With PBEsol, we obtain for cubic potassium silver indium chloride K2AgInCl6 [Fm-3m, no. 225] a refractive index difference ne − no of 0.000.
With PBE, we obtain for cubic zinc selenide a refractive index difference ne − no of 0.000.
Calculations on cubic Ga4AsP3 [P-43m, no. 215] with PBE yield a refractive index difference ne − no of 0.000.
With PBEsol, we obtain for AlSb [F-43m] a refractive index difference ne − no of 0.000.
With PBE, we obtain for cubic magnesium zinc telluride MgZn3Te4 [P-43m, no. 215] a refractive index difference ne − no of 0.000.
With PBEsol, we obtain for cubic B4Sb3P [P-43m, no. 215] a refractive index difference ne − no of 0.000.
With PBEsol, we obtain for spinel cadmium indate [Fd-3m, no. 227] a refractive index difference ne − no of 0.000.
With PBEsol, we obtain for cubic cesium rubidium cadmium bromide CsRbCd2Br6 [Fm-3m, no. 225] a refractive index difference ne − no of 0.000.
With PBEsol, we obtain for CsRbPdCl6 [F-43m] a refractive index difference ne − no of 0.000.
With PBE, we obtain for cubic Al3BAs4 [P-43m, no. 215] a refractive index difference ne − no of 0.000.
Calculations on ZnRh2O4 [Fd-3m] with PBE yield a refractive index difference ne − no of 0.000.
With PBE, we obtain for half-Heusler ZrCoSb [F-43m] a refractive index difference ne − no of 0.000.